First-principles data

| formula | case | method | minimum nonbonded F(ads)···S(surf) distance [Å] |
|---|---|---|---|
| SiMe3F adsorbed on a free monolayer of MoS2 | coverage 0.72 per nm², intact | r2SCAN+rVV10 | 3.26 |